Calculated properties

Compound & Symmetry & Case & Functional & Remark & Result \\
\hline
m-HfO$_{2}$ & - & defect pair of a Ba atom occupying a Hf lattice site and H in an interstitial position, charge 0, spin 1/2, about C1 symmetry, nucleus: O with 1 O at 2.04 Å and 4 Hf at 2.12 to 2.77 Å, with the most spin & r²SCAN on HSE06 geometries & this charge is never the stable one; in a test radical the isotropic part was over 25% off the all-electron value & Fermi contact hyperfine coupling a$_{iso}$ of ¹⁷O -109 MHz; anisotropic part b of the ¹⁷O hyperfine interaction (A∥ = a$_{iso}$ + 2b) -84.2 MHz \\
hexagonal La$_{2}$O$_{3}$ & P$\bar{3}$m1 & defect pair of a F atom occupying an O lattice site and a Ge atom occupying a La lattice site, charge -1, spin 1/2, on the O site with 4 La at a mean 2.39 Å, about C1 symmetry, nucleus: O with 3 La at 2.25 to 2.34 Å, 2.65 Å from the atom with the most spin & DD-PBE0 on HSE06 geometries & this charge is never the stable one & Fermi contact hyperfine coupling a$_{iso}$ of ¹⁷O -9.39 MHz; anisotropic part b of the ¹⁷O hyperfine interaction (A∥ = a$_{iso}$ + 2b) -6.12 MHz; ¹⁷O quadrupolar coupling constant C$_{Q}$ -1.31 MHz; spin density integrated over the atom's Voronoi cell 0.052 electrons \\